When BiMgCdAlTe2 (P3m1) is calculated with r²SCAN+rVV10, the density ρ is 5.24 g/cc, the energy relative to competing phases is 19 meV per atom and the cohesive energy per atom is 2.90 eV atom⁻¹. When Rb$_{2}$In$_{2}$Sb$_{2}$I (I4/mmm) is calculated with DFT-PBEsol, the density ρ is 4.72 g/cc, the energy relative to competing phases is 47 meV per atom and the density of states at the Fermi level is 0.11 per eV per atom.